DFT results

According to DFT-LDA, the (010) surface of orthorhombic Ir1 Ni5 Zn6 [Cmmm] (thickness t = 6.1 Å) (remark: doubtful: it includes the strain energy of another functional's geometry) has a surface energy of 2.56 J/m². According to DFT-LDA, the (0001) surface of trigonal Ag2 Al2 Ga4 Mg3 [P-3m1] (thickness t = 12.2 Å) (remark: doubtful: it includes the strain energy of another functional's geometry) has a surface energy of 0.83 J/m². At the DFT (r2SCAN) level, the (001) surface of HfGa2-type TiAl<sub>2</sub> (thickness t = 12.1 Å) shows a surface energy of 1.73 J/m². At the hybrid DFT (HSE06) level, the (11-20) surface of rhombohedral F6 Ru1 Tl1 [R-3m] (thickness t = 7.7 Å) shows a surface energy of 0.05 J/m². According to DFT (r2SCAN), the (101) surface of AgSn4 [P4/nbm] (4.4 Å film) has a surface energy of 0.39 J/m². At the TM level, the (100) surface of tetragonal Hf1 Ni1 Si2 [P4/nmm] (thickness t = 14.6 Å) (remark: doubtful: it includes the strain energy of another functional's geometry) shows a surface energy of 2.36 J/m². According to DFT (PBEsol), the (110) surface of tetragonal Al2 Co1 Cu1 Ru2 [P4/mmm] (thickness t = 6.1 Å) has a surface energy of 2.41 J/m². At the DFT-LDA level, the (001) surface of orthorhombic Bi1 In1 O3 [Pnma] (thickness t = 5.6 Å) (remark: doubtful: it includes the strain energy of another functional's geometry) shows a surface energy of 0.93 J/m². At the DFT (PBEsol) level, the (100) surface of tetragonal Al2 As1 Ga1 Sb2 [I-4m2] (thickness t = 4.2 Å) shows a surface energy of 0.54 J/m². According to HISS, the (110) surface of Sc5Ag4Zn [P4/mmm] (9.5 Å film) (remark: doubtful: it includes the strain energy of another functional's geometry) has a surface energy of 1.32 J/m². At the HISS level, the (10-11) surface of Ti2PdCu2Zn2 [R-3m] (10.8 Å film) (remark: doubtful: it includes the strain energy of another functional's geometry) shows a surface energy of 1.73 J/m². According to DFT (r2SCAN), the (110) surface of B2 LaAg (thickness t = 15.9 Å) has a surface energy of 0.80 J/m². According to DFT (r2SCAN), the (10-10) surface of hexagonal Ge1 Ir1 Mg1 [P-62m] (thickness t = 5.7 Å) has a surface energy of 1.76 J/m². According to PET-MAD-S 1.6 (machine-learned potential), the (001) surface of IrPt [I41/amd] (15.5 Å film) has a surface energy of 2.47 J/m². According to MACE-MPA-0 (machine-learned potential), the (001) surface of orthorhombic Hf1 O4 V1 [Pmmm] (thickness t = 10.0 Å) has a surface energy of 0.41 J/m². At the DFT (r2SCAN) level, the (100) surface of orthorhombic Ge1 Ir1 [Pnma] (thickness t = 5.6 Å) shows a surface energy of 2.28 J/m². According to MACE-MPA-0 (machine-learned potential), the (10-10) surface of trigonal C2 N1 Ta1 Ti2 [P-3m1] (thickness t = 5.3 Å) has a surface energy of 3.22 J/m². At the DFT (PBEsol) level, the (101) surface of tetragonal Fe1 Ni1 [I4<sub>1</sub>/amd] (thickness t = 12.5 Å) shows a surface energy of 2.92 J/m². At the DFT (PBEsol) level, the (010) surface of K2HSBr [P21/m] (12.0 Å film) shows a surface energy of 0.22 J/m². According to DFT (PBEsol), the (110) surface of tetragonal Cu4 Ru1 Y5 [P4/mmm] (thickness t = 7.2 Å) has a surface energy of 1.31 J/m². According to DFT (PBEsol), the (11-20) surface of trigonal La1 Li2 Na1 P2 [P-3m1] (thickness t = 10.7 Å) has a surface energy of 0.96 J/m². At the DFT-LDA level, the (10-10) surface of trigonal Ni2 Pd1 [P-3m1] (thickness t = 9.0 Å) (remark: doubtful: it includes the strain energy of another functional's geometry) shows a surface energy of 2.48 J/m². At the HISS level, the (100) surface of tetragonal Ir1 Si2 Ti2 [P4/mbm] (thickness t = 6.1 Å) (remark: doubtful: it includes the strain energy of another functional's geometry) shows a surface energy of 2.64 J/m². At the MACE-MPA-0 (machine-learned potential) level, the (100) surface of orthorhombic Br5 Cs1 Mg1 Rb2 [Immm] (thickness t = 5.2 Å) shows a surface energy of 0.11 J/m².